Relaxed structures from a DFT study of these cases:
- an O vacancy near the interface of amorphous SiO2 on amorphous InGaZnO4 (model 2)
- an O vacancy with added 2 H near the interface of amorphous SiO2 on amorphous InGaZnO4 (model 2)

They can include metastable forms and reference structures, such as a clean host or a free molecule. Learned potentials proposed many of the starting structures, and made any amorphous part.

A periodic cell (Ga20H2In20O149Si35Zn20, charge +4), relaxed in r2SCAN:
246
Lattice="11 0 0 0 11 0 0 0 26.7144" pbc="T T T"
O 7.02 1.354 0.077
In 8.372 5.767 0.144
O 1.32 6.931 0.122
O 3.54 9.101 0.137
O 7.308 3.849 0.583
Zn 10.666 3.38 0.652
O 6.664 6.871 0.764
O 9.628 10.441 0.827
Zn 5.832 0.136 0.927
O 6.703 9.431 0.901
Ga 2.503 10.515 1.08
Zn 2.824 7.658 1.232
O 9.783 7.685 1.204
Zn 2.349 2.565 1.709
Zn 0.032 6.239 1.702
O 4.157 0.094 1.788
O 3.89 6.234 1.783
O 1.46 9.106 1.796
O 1.002 4.159 2.023
O 1.453 0.862 2.125
O 9.762 2.444 2.147
In 8.477 9.121 2.147
Zn 10.421 0.582 2.223
O 9.149 5.304 2.169
In 7.938 3.419 2.64
In 5.734 6.59 2.617
O 3.439 3.305 3.049
O 6.573 2.002 3.312
In 2.753 5.258 3.257
O 1.124 6.72 3.286
O 7.582 7.61 3.411
Ga 4.538 10.235 3.434
O 8.977 10.747 3.426
Ga 1.578 8.512 3.62
In 0.037 3.412 3.747
O 6.818 5.051 3.674
O 3.505 8.713 3.652
O 6.349 10.168 3.704
Ga 8.585 5.976 3.848
Zn 1.884 0.638 4.043
Zn 4.789 2.384 4.011
O 3.778 0.591 4.449
Ga 7.33 0.661 4.353
O 4.47 6.238 4.424
O 9.236 4.067 4.505
O 0.825 9.937 4.576
O 0.494 1.721 4.805
Zn 6.9 8.691 5.03
Zn 10.005 10.918 5.119
O 1.688 4.635 5.168
Ga 5.82 5.197 5.362
O 9.498 6.541 5.446
Ga 3.781 7.718 5.447
O 8.646 1.306 5.528
O 1.878 7.844 5.587
O 4.733 3.658 5.691
O 5.029 9.039 5.947
In 0.533 6.296 6.006
O 6.716 6.818 5.976
O 6.135 0.97 6.116
O 8.337 9.575 6.059
Ga 2.939 3.706 6.262
In 4.248 0.102 6.471
In 8.991 3.154 6.475
O 7.198 4.391 6.513
Ga 1.069 9.486 6.477
O 2.697 1.887 6.596
Ga 0.862 1.617 6.747
Ga 8.227 6.011 6.815
O 0.011 10.999 6.904
O 4.074 6.617 7.013
Zn 6.088 2.735 7.147
Zn 7.769 0.281 7.174
O 10.936 3.109 7.216
O 2.652 9.896 7.297
Zn 5.699 7.694 7.417
O 10.849 8.34 7.465
Ga 9.036 8.786 7.543
O 7.891 2.083 8.033
O 9.459 5.142 7.985
O 2.787 4.156 8.068
O 1.203 6.199 8.055
O 8.057 7.312 8.262
Ga 3.132 5.992 8.44
O 4.399 0.53 8.544
Zn 0.347 4.478 8.539
O 8.34 10.019 8.76
Zn 3.362 2.438 8.886
H 1.519 0.559 9.044
O 1.483 1.529 9.048
O 5.412 3.027 8.964
O 5.452 8.632 9
In 3.603 9.549 9.106
Ga 0.673 7.772 9.183
Ga 8.804 6.014 9.576
O 2.631 7.618 9.625
Ga 8.212 2.559 9.756
O 4.46 5.788 9.841
Zn 9.835 10.524 9.926
O 7.729 4.398 9.98
Ga 5.769 4.473 10.031
O 0.576 9.583 9.966
O 9.684 1.488 10.119
O 10.342 6.96 10.181
In 7.099 8.716 10.204
In 5.32 1.029 10.309
Ga 0.362 2.121 10.45
O 0.325 3.941 10.444
O 3.847 2.326 10.95
O 7.873 6.885 11.039
O 3.556 10.51 10.967
O 7.19 1.885 11.223
Ga 3.774 7.079 11.161
O 6.149 10.338 11.248
O 8.811 9.576 11.441
In 1.616 10.202 11.701
O 0.843 1.199 11.928
O 5.701 4.442 11.942
H 2.617 4.989 11.887
O 5.39 7.746 11.893
Zn 10.89 4.725 12.099
In 9.658 7.805 12.162
O 2.875 5.829 12.291
In 7.657 0.059 12.417
O 2.833 8.375 12.353
Ga 4.388 3.111 12.454
Zn 7.257 3.21 12.702
In 4.542 9.599 12.682
In 6.717 6.255 12.77
O 10.895 6.371 12.915
Zn 1.475 7.32 13.305
O 0.353 9.122 13.25
O 2.872 3.476 13.373
O 8.244 4.665 13.433
O 5.684 2.386 13.612
O 10.547 3.496 13.641
O 8.173 7.473 13.742
O 2.256 10.852 13.737
O 8.742 0.884 13.834
In 1.175 2.022 13.782
O 5.705 10.816 13.927
In 3.323 5.182 14.42
O 5.222 6.213 14.369
Si 1.056 10.024 14.446
Si 9.342 4.122 14.581
Si 5.481 1.21 14.763
O 10.996 0.173 14.908
O 8.87 9.534 15.043
Si 9.367 0.06 15.074
O 2.108 6.671 15.145
Si 8.167 8.101 15.247
O 3.999 1.448 15.352
O 8.452 3.061 15.414
O 4.049 8.331 15.519
O 1.625 2.679 15.615
Si 5.278 7.267 15.645
O 9.912 5.126 15.723
O 6.596 8.162 15.653
O 1.502 9.134 15.703
O 6.528 1.414 15.962
Si 2.546 7.963 16.074
Si 3.086 2.489 16.195
O 3.873 4.019 16.19
O 8.902 7.332 16.436
O 9.002 0.722 16.483
Si 7.967 1.958 16.491
O 5.02 6.299 16.913
Si 9.425 5.933 17.063
Si 4.636 4.822 17.46
O 2.594 7.737 17.642
O 3.017 2.05 17.711
O 5.929 4.002 17.855
O 8.245 5.158 17.855
O 7.978 2.527 17.988
O 10.561 6.27 18.154
O 0.649 0.88 18.446
Si 7.41 3.942 18.518
O 3.615 4.903 18.674
Si 1.903 1.869 18.858
Si 2.584 8.029 19.246
O 1.291 3.285 19.318
O 9.805 9.857 19.275
O 2.992 9.556 19.55
Si 10.784 0.128 19.608
Si 10.84 6.641 19.724
O 1.126 7.61 19.771
O 2.803 1.195 20.019
O 3.647 7.109 20.022
O 7.358 3.962 20.123
Si 3.762 5.515 20.186
O 9.855 1.204 20.415
O 9.661 7.501 20.435
O 0.07 5.255 20.548
Si 9.24 9.051 20.611
Si 2.503 10.712 20.581
Si 1.19 4.094 20.716
O 0.905 10.582 20.659
O 5.209 5.254 20.785
O 7.649 9.086 20.969
O 2.6 4.823 21.059
Si 6.453 4.445 21.387
Si 9.322 0.63 21.841
O 0.908 2.984 21.869
O 9.761 10.023 21.865
O 7.701 0.568 21.958
O 3.139 10.642 22.036
O 5.846 3.197 22.229
Si 7.178 10.027 22.227
O 7.298 5.415 22.335
O 5.587 9.861 22.306
O 9.973 1.544 23.011
Si 4.376 10.62 23.037
Si 0.402 2.289 23.219
O 8.759 7.369 23.393
O 4.947 1.051 23.519
O 9.578 4.953 23.526
Si 5.34 2.603 23.622
Si 8.211 5.847 23.582
O 7.773 9.721 23.728
O 1.327 1.204 24.04
O 3.965 3.304 24.213
O 3.824 9.856 24.348
O 0.423 3.429 24.369
O 0.895 5.966 24.448
Si 8.806 8.649 24.372
Si 10.733 4.85 24.612
O 6.502 2.863 24.752
O 10.256 9.168 24.811
O 3.118 7.309 24.946
O 7.517 5.636 25.004
O 5.527 8.234 25.432
Si 3.963 8.632 25.356
Si 2.053 6.246 25.532
Si 1.157 1.222 25.652
Si 3.49 3.418 25.741
O 8.117 8.196 25.812
O 2.791 4.851 25.997
O 10.707 1.729 26.248
O 10.218 4.862 26.191
O 2.354 2.284 26.299
O 1.462 10.753 26.268
Si 6.411 2.858 26.368
Zn 8.926 0.885 26.522
Si 6.677 8.204 26.528
O 4.792 3.056 26.699
In 10.979 8.959 26.705

A periodic cell (Ga20In20O149Si35Zn20, charge +2), relaxed in HSE06:
244
Lattice="11 0 0 0 11 0 0 0 26.7144" pbc="T T T"
In 10.972 9.105 0.048
O 6.946 1.348 0.128
In 8.289 5.626 0.052
O 1.35 6.909 0.09
O 3.575 9.113 0.09
Zn 8.955 1.11 0.177
Zn 10.669 3.399 0.621
O 7.206 3.851 0.569
O 6.699 6.833 0.733
Zn 5.855 0.046 0.934
O 6.802 9.391 0.897
O 9.718 10.543 0.976
Ga 2.543 10.543 1.071
Zn 2.823 7.672 1.186
O 9.89 7.837 1.322
Zn 0.026 6.29 1.647
Zn 2.321 2.606 1.727
O 4.207 0.022 1.804
O 9.449 2.349 1.755
O 3.95 6.296 1.773
O 1.528 9.122 1.777
O 0.916 4.118 2.015
O 1.591 0.866 2.079
O 9.119 5.344 2.085
In 8.544 9.183 2.206
Zn 10.482 0.741 2.434
In 7.91 3.42 2.636
In 5.772 6.632 2.607
O 3.392 3.377 3.082
O 1.211 6.736 3.179
In 2.817 5.345 3.256
O 6.551 2.038 3.373
O 7.57 7.633 3.397
Ga 4.511 10.243 3.481
O 8.888 10.774 3.513
Ga 1.582 8.53 3.601
O 6.805 5.074 3.653
O 3.488 8.725 3.715
O 6.31 10.174 3.744
Ga 8.568 5.994 3.776
In 0.148 3.59 3.891
Zn 4.758 2.413 4.024
Zn 1.87 0.705 4.105
O 0.183 1.605 4.22
Ga 7.302 0.662 4.373
O 9.222 4.046 4.41
O 4.454 6.267 4.425
O 3.771 0.619 4.466
O 0.848 9.937 4.578
Zn 10.027 0.089 5.125
Zn 6.879 8.71 5.058
O 1.596 4.67 5.156
Ga 5.784 5.207 5.354
O 9.479 6.515 5.38
Ga 3.75 7.747 5.477
O 8.565 1.332 5.579
O 1.823 7.812 5.593
O 4.662 3.685 5.682
O 6.664 6.826 5.969
O 4.994 9.07 5.979
In 0.446 6.35 6.14
O 8.258 9.578 6.143
O 6.077 0.988 6.174
Ga 2.85 3.664 6.219
O 2.502 1.852 6.419
In 8.977 3.167 6.45
In 4.208 0.131 6.509
O 7.181 4.393 6.465
Ga 1.047 9.492 6.462
Ga 8.195 6.026 6.758
O 10.988 0.007 6.862
O 4.057 6.668 7.027
O 10.945 3.084 7.101
Zn 7.724 0.294 7.219
Zn 6.078 2.742 7.179
Ga 0.89 1.516 7.324
O 2.629 9.902 7.295
Zn 5.679 7.751 7.454
O 10.822 8.344 7.489
Ga 8.992 8.813 7.613
O 9.478 5.175 7.885
O 7.913 2.131 8.031
O 2.772 4.176 7.989
O 1.175 6.181 8.113
O 8.026 7.286 8.208
Ga 3.11 6.011 8.428
Zn 0.299 4.424 8.534
O 4.345 0.62 8.591
O 8.281 10.015 8.83
Zn 3.244 2.486 8.902
O 5.408 3.082 8.975
O 5.411 8.727 9.027
O 1.461 1.587 9.071
In 3.555 9.647 9.137
Ga 0.643 7.77 9.239
Ga 8.765 6.066 9.528
O 2.603 7.658 9.615
Ga 8.211 2.578 9.759
O 4.46 5.807 9.797
O 7.751 4.465 9.909
Ga 5.836 4.543 9.968
O 9.681 1.512 10.139
O 0.372 9.478 10.135
Zn 9.689 10.549 10.079
O 10.29 6.925 10.175
In 5.176 1.217 10.421
O 0.247 3.936 10.44
In 6.931 8.833 10.38
Ga 0.389 2.106 10.452
O 3.628 2.547 10.852
O 7.823 6.952 11.024
O 3.443 10.562 10.993
O 7.124 1.977 11.136
Ga 3.744 7.073 11.182
O 5.981 10.508 11.362
O 8.614 9.642 11.563
In 1.529 10.226 11.693
Ga 3.741 3.954 11.919
O 5.637 4.518 11.886
O 5.362 7.825 11.887
O 0.842 1.23 11.986
Zn 10.874 4.784 12.065
In 9.6 7.88 12.127
O 3.066 5.667 12.229
O 2.783 8.32 12.317
In 7.448 0.257 12.565
Zn 6.983 3.279 12.728
In 4.386 9.66 12.748
In 6.702 6.332 12.757
O 10.85 6.439 12.863
Zn 1.444 7.316 13.293
O 0.374 9.139 13.293
O 6.081 1.84 13.533
O 2.941 3.425 13.486
O 8.137 4.656 13.453
O 10.495 3.526 13.613
O 2.395 10.725 13.707
O 8.912 0.715 13.8
In 1.168 2.13 13.78
O 8.178 7.498 13.768
O 5.61 10.49 14.186
In 3.373 5.207 14.396
O 5.286 6.22 14.403
Si 9.251 4.069 14.547
Si 1.16 10.003 14.454
Si 5.575 0.996 14.82
O 0.137 0.163 14.944
O 2.129 6.661 15.12
Si 9.505 10.99 15.084
O 9.014 9.466 15.19
O 4.126 1.488 15.331
Si 8.223 8.077 15.288
O 8.382 2.972 15.362
O 1.667 2.588 15.645
O 4.099 8.273 15.59
O 9.855 5.013 15.73
Si 5.35 7.246 15.695
O 1.579 9.118 15.729
O 6.666 8.133 15.751
O 6.593 1.187 16.067
Si 2.584 7.917 16.076
Si 3.161 2.472 16.151
O 3.887 4.031 16.183
O 8.94 7.247 16.448
O 9.141 0.716 16.468
Si 8.009 1.856 16.474
O 5.109 6.253 16.948
Si 9.427 5.845 17.063
Si 4.681 4.778 17.448
O 2.6 7.631 17.637
O 3.101 2.029 17.678
O 5.95 3.91 17.826
O 8.249 5.104 17.886
O 8.031 2.468 17.96
O 10.581 6.17 18.145
O 0.724 0.84 18.419
Si 7.426 3.858 18.493
O 3.678 4.868 18.677
Si 1.985 1.827 18.811
Si 2.606 7.964 19.223
O 9.878 9.812 19.243
O 1.37 3.234 19.296
O 3.01 9.496 19.49
Si 10.848 0.091 19.57
Si 10.871 6.572 19.699
O 1.154 7.542 19.755
O 2.882 1.132 19.965
O 3.674 7.074 20.024
O 7.351 3.869 20.098
Si 3.806 5.482 20.18
O 9.906 1.158 20.364
O 9.707 7.458 20.402
O 0.116 5.193 20.526
Si 2.559 10.659 20.528
Si 9.304 9.014 20.575
O 0.964 10.555 20.629
Si 1.246 4.042 20.689
O 5.247 5.234 20.79
O 7.716 9.054 20.934
O 2.643 4.787 21.045
Si 6.496 4.416 21.361
Si 9.386 0.596 21.799
O 0.972 2.932 21.833
O 9.824 9.989 21.823
O 7.77 0.524 21.924
O 3.211 10.554 21.971
O 5.901 3.201 22.247
O 7.38 5.419 22.23
Si 7.258 9.986 22.205
O 5.667 9.836 22.273
O 10.028 1.526 22.95
Si 4.437 10.579 22.984
Si 0.445 2.273 23.194
O 4.957 1.036 23.431
O 8.824 7.348 23.37
O 9.616 4.942 23.465
Si 8.255 5.835 23.51
Si 5.35 2.579 23.608
O 7.844 9.672 23.698
O 1.363 1.201 24.018
O 3.973 3.276 24.176
O 0.458 3.446 24.301
O 3.901 9.819 24.295
O 0.923 5.971 24.407
Si 8.87 8.612 24.372
Si 10.76 4.857 24.563
O 6.476 2.803 24.767
O 10.308 9.118 24.836
O 7.503 5.593 24.891
O 3.165 7.302 24.92
Si 4.018 8.62 25.336
O 5.583 8.237 25.443
Si 2.074 6.257 25.497
Si 1.179 1.23 25.635
Si 3.478 3.413 25.697
O 8.173 8.121 25.791
O 2.812 4.857 25.935
O 10.201 4.879 26.12
O 10.76 1.767 26.195
O 1.501 10.761 26.239
O 2.364 2.297 26.254
Si 6.349 2.814 26.381
Si 6.747 8.175 26.527
O 4.746 3.057 26.681

A periodic cell (Ga20In20O149Si35Zn20, charge +2), relaxed in HSE06:
244
Lattice="11 0 0 0 11 0 0 0 26.7144" pbc="T T T"
In 8.271 5.633 0.045
In 10.973 9.083 0.038
O 6.929 1.354 0.129
O 1.332 6.937 0.081
O 3.566 9.092 0.108
Zn 8.945 1.101 0.18
Zn 10.666 3.396 0.629
O 7.2 3.853 0.576
O 6.672 6.829 0.724
Zn 5.838 0.043 0.924
O 6.795 9.394 0.881
O 9.717 10.527 0.957
Ga 2.536 10.523 1.085
Zn 2.812 7.648 1.209
O 9.877 7.819 1.315
Zn 0.016 6.279 1.642
Zn 2.329 2.584 1.734
O 4.203 0.007 1.818
O 9.45 2.33 1.757
O 3.939 6.258 1.771
O 1.516 9.11 1.794
O 0.927 4.089 2.026
O 1.592 0.848 2.101
O 9.113 5.334 2.082
In 8.536 9.171 2.182
Zn 10.499 0.726 2.425
In 7.926 3.416 2.638
In 5.762 6.597 2.601
O 3.387 3.338 3.117
O 1.23 6.71 3.147
In 2.818 5.313 3.27
O 6.576 2.03 3.399
O 7.549 7.623 3.373
Ga 4.522 10.217 3.49
O 8.921 10.753 3.488
Ga 1.584 8.495 3.612
O 6.821 5.058 3.664
O 3.494 8.697 3.708
O 6.327 10.164 3.731
Ga 8.57 6.007 3.759
In 0.193 3.565 3.914
Zn 4.775 2.383 4.04
Zn 1.898 0.696 4.128
Ga 7.353 0.627 4.335
O 0.199 1.577 4.25
O 9.258 4.017 4.406
O 4.468 6.229 4.418
O 3.803 0.588 4.494
O 0.873 9.913 4.603
Zn 6.879 8.675 5.037
Zn 10.065 0.018 5.123
O 1.617 4.643 5.203
O 9.475 6.525 5.344
Ga 5.8 5.179 5.365
Ga 3.754 7.705 5.465
O 8.598 1.271 5.569
O 1.825 7.749 5.584
O 4.694 3.652 5.708
O 5.013 9.029 5.945
O 6.678 6.788 5.981
O 8.319 9.519 6.059
O 6.119 0.945 6.24
In 0.412 6.312 6.233
Ga 2.879 3.622 6.252
O 2.511 1.809 6.417
In 9.024 3.123 6.393
In 4.246 0.09 6.54
O 7.234 4.354 6.474
Ga 1.1 9.44 6.468
Ga 8.221 5.993 6.735
O 0.017 10.947 6.91
O 4.085 6.617 7.002
O 10.967 3.044 7.114
Zn 7.794 0.252 7.199
Zn 6.132 2.701 7.195
Ga 0.915 1.479 7.322
O 2.685 9.825 7.303
Zn 5.672 7.723 7.448
O 10.886 8.271 7.471
Ga 9.052 8.734 7.507
O 9.657 5.275 7.775
O 8.055 2.093 8.025
O 2.838 4.098 8.044
O 1.296 6.135 8.167
O 8.072 7.264 8.206
Zn 0.395 4.364 8.54
Ga 3.224 5.944 8.45
O 4.303 0.614 8.625
O 8.441 9.99 8.725
Zn 3.249 2.426 9.022
O 5.564 3.006 9.017
O 5.498 8.8 8.968
O 1.407 1.585 9.101
In 3.577 9.612 9.178
Ga 0.81 7.711 9.255
Ga 8.897 6.062 9.492
Ga 8.252 2.625 9.728
O 4.645 5.843 9.718
O 2.749 7.588 9.67
O 7.863 4.482 9.784
Zn 10.047 10.35 9.756
Ga 5.923 4.526 9.951
O 0.764 9.498 10.01
O 10.398 6.949 10.15
O 9.572 1.31 10.306
In 7.084 8.745 10.263
In 5.278 1.144 10.435
O 0.042 3.849 10.408
Ga 0.307 2.036 10.483
O 3.78 2.494 10.912
O 7.933 6.898 11.011
O 3.642 10.559 11.055
O 7.206 2.072 11.183
Ga 3.863 6.993 11.218
O 8.973 9.492 11.318
O 6.353 10.506 11.26
O 5.827 4.54 11.833
O 5.504 7.814 11.822
In 1.699 10.257 11.789
In 8.199 0.325 11.895
O 0.802 1.184 11.984
Zn 0.036 4.683 12.11
In 9.688 7.737 12.141
Ga 4.064 3.656 12.242
O 3.335 5.548 12.238
O 2.944 8.357 12.371
In 4.713 9.617 12.647
Zn 7.028 3.205 12.822
In 6.737 6.252 12.751
O 0.056 6.39 12.807
Zn 1.528 7.435 13.314
O 0.394 9.149 13.283
O 5.346 2.499 13.425
O 2.7 3.487 13.487
O 10.536 3.488 13.606
O 8.15 4.563 13.57
O 8.232 7.354 13.74
O 8.56 0.683 13.799
O 2.125 10.968 13.842
In 1.181 2.039 13.862
O 5.391 10.887 14.023
In 3.255 5.268 14.365
O 5.223 6.257 14.365
Si 0.963 10.083 14.523
Si 5.246 1.365 14.618
Si 9.347 4.042 14.593
O 10.839 0.162 14.986
Si 9.214 10.931 15.048
O 2.082 6.757 15.146
O 9.007 9.344 15.057
Si 8.167 8.001 15.234
O 3.842 1.603 15.373
O 8.678 2.886 15.483
O 4.045 8.371 15.542
Si 5.273 7.309 15.622
O 6.593 8.206 15.563
O 6.377 1.692 15.734
O 1.46 2.718 15.747
O 9.909 5.089 15.712
O 1.487 9.203 15.764
Si 2.542 8.027 16.08
Si 2.961 2.626 16.228
O 3.739 4.165 16.206
O 8.628 0.485 16.432
Si 7.824 1.88 16.405
O 8.742 7.189 16.482
O 5.05 6.368 16.918
Si 9.395 5.834 17.067
Si 4.595 4.905 17.437
O 2.605 7.747 17.642
O 3.013 2.181 17.753
O 5.873 4.045 17.795
O 7.785 2.393 17.93
O 8.293 4.981 17.877
O 10.52 6.248 18.15
O 0.654 0.928 18.464
Si 7.328 3.837 18.469
O 3.625 4.997 18.694
Si 1.904 1.923 18.874
Si 2.572 8.053 19.232
O 9.825 9.89 19.265
O 1.276 3.321 19.356
O 2.96 9.589 19.509
Si 10.79 0.165 19.612
Si 10.826 6.652 19.7
O 1.11 7.622 19.73
O 2.808 1.22 20.019
O 7.245 3.86 20.074
O 3.625 7.17 20.067
Si 3.762 5.576 20.208
O 9.844 1.221 20.416
O 9.661 7.532 20.407
O 0.071 5.296 20.563
Si 9.254 9.081 20.589
Si 2.506 10.734 20.56
Si 1.191 4.138 20.741
O 0.91 10.624 20.665
O 5.201 5.302 20.821
O 7.667 9.118 20.95
O 2.6 4.872 21.072
Si 6.436 4.434 21.355
O 9.778 10.038 21.85
Si 9.342 0.644 21.851
O 0.924 3.026 21.888
O 7.728 0.569 22
O 3.17 10.604 21.996
O 5.833 3.228 22.25
O 7.378 5.394 22.216
Si 7.219 10.022 22.243
O 5.628 9.867 22.31
O 10.007 1.563 22.998
Si 4.393 10.608 23.012
Si 0.424 2.312 23.232
O 8.791 7.343 23.359
O 4.915 1.061 23.469
O 9.606 4.941 23.484
Si 8.235 5.823 23.503
Si 5.313 2.605 23.621
O 7.816 9.668 23.723
O 1.354 1.227 24.029
O 3.943 3.308 24.196
O 3.858 9.835 24.317
O 0.447 3.46 24.365
O 0.906 5.988 24.409
Si 8.85 8.599 24.371
Si 10.745 4.875 24.588
O 6.45 2.821 24.772
O 10.292 9.096 24.831
O 7.481 5.582 24.884
O 3.157 7.303 24.916
Si 3.999 8.624 25.342
O 5.569 8.25 25.431
Si 2.059 6.27 25.498
Si 1.176 1.23 25.648
Si 3.458 3.431 25.72
O 8.159 8.097 25.791
O 2.78 4.87 25.96
O 10.193 4.903 26.147
O 10.758 1.76 26.214
O 1.503 10.759 26.246
O 2.359 2.298 26.277
Si 6.334 2.823 26.386
Si 6.729 8.172 26.519
O 4.733 3.076 26.697
